Simulation summary

Si40O40N18C10H14 model of amorphous SiOCN with 11 at.% hydrogen, reaction Si-O + NH3 → Si-NH2 + H-O of one molecule with one Si-O bond, at one 1.68 Å bond picked for a low transition state, with the attacked Si bonded to 2 O, 1 N and 1 C, and the leaving O to 2 Si at an angle of 153° to the bond
functional: r2SCAN on r2SCAN+rVV10 geometries
remark: the same calculation in r2SCAN+rVV10 missed its lab check on reaction energies; the glass is a bond-switching model
ΔrE relative to the infinitely separated molecule and glass, negative if exoergic: -0.07 eV

otherwise H-covered 3C-SiC(001)-2×1, band of the bend of SiH bonded to two C and Si (the higher in wavenumber of 2 such; one mode per cell) at the reacting site after the step C2H2(g) → C2H2* (at the two atoms of one dimer (bare Si and bare Si)), 1.5 nm² cell
functional: PBEsol
remark: the product may have lower forms; less sure, as it couples to atoms that were held
ω_harm: 709 cm⁻¹